Fe7Al2 (space group P-3m1), at 2.5 GPa; DFT (PBEsol); density of states within about 0.2 eV of the Fermi level 0.880 states/eV per atom; spin polarisation near the Fermi level -17.78 %; largest spin moment on one atom 2.241 μB; magnetocrystalline anisotropy (positive for an easy axis) 0.010 meV/atom; magnetocrystalline anisotropy per volume (positive for an easy axis) 0.145 MJ/m³; orbital moment of the most magnetic element 0.048 μB
Lu4ZrSn3O14 (space group R-3m), constrained to the Lu4Sn3GeO14 lattice; DFT (PBEsol) (remark: doubtful); hole mass (harmonic mean over directions) 1.134 m_e